{"compound": "triclinic C₁₇H₂₂B₁₀", "space_group": "P1̄", "system": "under an applied pressure of 0.5 GPa", "method": "HSE06+D3(BJ)", "calculated smallest direct gap [eV]": 2.705}